{"formula": "homogeneous gas-phase silylation step MoO₂Cl₂ + SiH₄ → MoO₂(SiH₃)Cl + HCl", "xc": "ωB97M-V//ωB97X-D3(BJ)", "Eckart-barrier tunneling enhancement factor at the highest saddle point at 100 °C": 1.3, "Eckart-barrier tunneling enhancement factor at the highest saddle point at 200 °C": 1.2, "Eckart-barrier tunneling enhancement factor at the highest saddle point at 300 °C": 1.1, "Eckart-barrier tunneling enhancement factor at the highest saddle point at 400 °C": 1.1}
{"formula": "ligand redistribution CuI(g) + SiH₂Cl₂(g) → CuCl(g) + SiH₂ClI(g)", "xc": "ωB97M-V//ωB97X-D3(BJ)", "Eckart-barrier tunneling enhancement factor at the highest saddle point at 100 °C": 1, "Eckart-barrier tunneling enhancement factor at the highest saddle point at 200 °C": 1, "Eckart-barrier tunneling enhancement factor at the highest saddle point at 300 °C": 1, "Eckart-barrier tunneling enhancement factor at the highest saddle point at 400 °C": 1}
{"formula": "ligand redistribution PtCl₂(CO)₂(g) + BH₃(g) → PtHCl(CO)₂(g) + BH₂Cl(g)", "xc": "ωB97M-V//ωB97X-D3(BJ)", "Eckart-barrier tunneling enhancement factor at the highest saddle point at 100 °C": 1, "Eckart-barrier tunneling enhancement factor at the highest saddle point at 200 °C": 1, "Eckart-barrier tunneling enhancement factor at the highest saddle point at 300 °C": 1, "Eckart-barrier tunneling enhancement factor at the highest saddle point at 400 °C": 1}
{"formula": "gas-phase reaction MoOF4 + SiH(OSiH3)3 → MoO(Si(OSiH3)3)F3 + HF", "case": "second reactant: a molecular model of a hydride; surface modeled: silica", "xc": "ωB97M-V//ωB97X-D3(BJ)", "remark": "another of the model's groups binds in the highest saddle, which may lie too low", "Eckart-barrier tunneling enhancement factor at the highest saddle point at 100 °C": 2.1, "Eckart-barrier tunneling enhancement factor at the highest saddle point at 200 °C": 1.6, "Eckart-barrier tunneling enhancement factor at the highest saddle point at 300 °C": 1.3, "Eckart-barrier tunneling enhancement factor at the highest saddle point at 400 °C": 1.2}
{"formula": "gas-phase reaction SiCl3(CH2CH2CH3) + SiF(OSiH3)3 → SiFCl2(CH2CH2CH3) + SiCl(OSiH3)3", "case": "second reactant: a molecular model of a fluoride; surface modeled: silica", "xc": "ωB97M-V//ωB97X-D3(BJ)", "Eckart-barrier tunneling enhancement factor at the highest saddle point at 100 °C": 1, "Eckart-barrier tunneling enhancement factor at the highest saddle point at 200 °C": 1, "Eckart-barrier tunneling enhancement factor at the highest saddle point at 300 °C": 1, "Eckart-barrier tunneling enhancement factor at the highest saddle point at 400 °C": 1}
{"formula": "the gas-phase ligand exchange RuF5 + Si2H6 → RuHF4 + SiH3SiH2F", "xc": "ωB97M-V//ωB97X-D3(BJ)", "Eckart-barrier tunneling enhancement factor at the highest saddle point at 100 °C": 1, "Eckart-barrier tunneling enhancement factor at the highest saddle point at 200 °C": 1, "Eckart-barrier tunneling enhancement factor at the highest saddle point at 300 °C": 1, "Eckart-barrier tunneling enhancement factor at the highest saddle point at 400 °C": 1}
{"formula": "gas-phase protolysis NiCp2 + HI → NiCpI + CpH", "xc": "ωB97M-V//ωB97X-D3(BJ)", "Eckart-barrier tunneling enhancement factor at the highest saddle point at 100 °C": 1, "Eckart-barrier tunneling enhancement factor at the highest saddle point at 200 °C": 1, "Eckart-barrier tunneling enhancement factor at the highest saddle point at 300 °C": 1, "Eckart-barrier tunneling enhancement factor at the highest saddle point at 400 °C": 1}
{"formula": "gas-phase silylation Pt(acac)2 + SiH4 → Pt(SiH3)(acac) + Hacac", "case": "Hacac: acetylacetone (enol), acac: acetylacetonate", "xc": "ωB97M-V//ωB97X-D3(BJ)", "Eckart-barrier tunneling enhancement factor at the highest saddle point at 100 °C": 1.1, "Eckart-barrier tunneling enhancement factor at the highest saddle point at 200 °C": 1, "Eckart-barrier tunneling enhancement factor at the highest saddle point at 300 °C": 1, "Eckart-barrier tunneling enhancement factor at the highest saddle point at 400 °C": 1}
{"formula": "reaction of Rh(CH₂CHCH₂)(CO)₂ with HI to form RhI(CO)₂ and CH₃CHCH₂ in the gas phase", "xc": "ωB97M-V//ωB97X-D3(BJ)", "Eckart-barrier tunneling enhancement factor at the highest saddle point at 100 °C": 1, "Eckart-barrier tunneling enhancement factor at the highest saddle point at 200 °C": 1, "Eckart-barrier tunneling enhancement factor at the highest saddle point at 300 °C": 1, "Eckart-barrier tunneling enhancement factor at the highest saddle point at 400 °C": 1}
{"formula": "addition WOCl₄(g) + SiH₄(g) → WH(SiH₃O)Cl₄(g)", "xc": "ωB97M-V//ωB97X-D3(BJ)", "Eckart-barrier tunneling enhancement factor at the highest saddle point at 100 °C": 1.1, "Eckart-barrier tunneling enhancement factor at the highest saddle point at 200 °C": 1, "Eckart-barrier tunneling enhancement factor at the highest saddle point at 300 °C": 1, "Eckart-barrier tunneling enhancement factor at the highest saddle point at 400 °C": 1}
{"formula": "reaction of NbCl₅ with CH₃OH to form Nb(CH₃O)Cl₄ and HCl in the gas phase", "xc": "ωB97M-V//ωB97X-D3(BJ)", "Eckart-barrier tunneling enhancement factor at the highest saddle point at 100 °C": 1, "Eckart-barrier tunneling enhancement factor at the highest saddle point at 200 °C": 1, "Eckart-barrier tunneling enhancement factor at the highest saddle point at 300 °C": 1, "Eckart-barrier tunneling enhancement factor at the highest saddle point at 400 °C": 1}
{"formula": "gas-phase reaction HfCpCl3 + SiF(OSiH3)3 → HfCl3F + Si(OSiH3)3(cyclo[CHCHCHCHCH])", "case": "second reactant: a molecular model of a fluoride; surface modeled: silica", "xc": "ωB97M-V//ωB97X-D3(BJ)", "Eckart-barrier tunneling enhancement factor at the highest saddle point at 100 °C": 1, "Eckart-barrier tunneling enhancement factor at the highest saddle point at 200 °C": 1, "Eckart-barrier tunneling enhancement factor at the highest saddle point at 300 °C": 1, "Eckart-barrier tunneling enhancement factor at the highest saddle point at 400 °C": 1}
{"formula": "ligand redistribution MoO₂Br₂(g) + BCl₃(g) → MoO₂BrCl(g) + BBrCl₂(g)", "xc": "ωB97M-V//ωB97X-D3(BJ)", "Eckart-barrier tunneling enhancement factor at the highest saddle point at 100 °C": 1, "Eckart-barrier tunneling enhancement factor at the highest saddle point at 200 °C": 1, "Eckart-barrier tunneling enhancement factor at the highest saddle point at 300 °C": 1, "Eckart-barrier tunneling enhancement factor at the highest saddle point at 400 °C": 1}
{"formula": "the gas-phase silylation CoCp(CO)2 + SiH4 → Co(SiH3)(CO)2 + CpH", "xc": "ωB97M-V//ωB97X-D3(BJ)", "κ(Eckart, 100 °C) at the highest triplet-path TS": 1, "κ(Eckart, 200 °C) at the highest triplet-path TS": 1, "κ(Eckart, 300 °C) at the highest triplet-path TS": 1, "κ(Eckart, 400 °C) at the highest triplet-path TS": 1}
{"formula": "ligand redistribution WCl₅(g) + Zn(C₂H₅)₂(g) → W(C₂H₅)Cl₄(g) + Zn(C₂H₅)Cl(g)", "xc": "ωB97M-V//ωB97X-D3(BJ)", "Eckart-barrier tunneling enhancement factor at the highest saddle point at 100 °C": 1, "Eckart-barrier tunneling enhancement factor at the highest saddle point at 200 °C": 1, "Eckart-barrier tunneling enhancement factor at the highest saddle point at 300 °C": 1, "Eckart-barrier tunneling enhancement factor at the highest saddle point at 400 °C": 1}
{"formula": "the gas-phase protolysis ZnCl2 + HI → ZnClI + HCl", "xc": "ωB97M-V//ωB97X-D3(BJ)", "Eckart-barrier tunneling enhancement factor at the highest saddle point at 100 °C": 1.3, "Eckart-barrier tunneling enhancement factor at the highest saddle point at 200 °C": 1.2, "Eckart-barrier tunneling enhancement factor at the highest saddle point at 300 °C": 1.1, "Eckart-barrier tunneling enhancement factor at the highest saddle point at 400 °C": 1.1}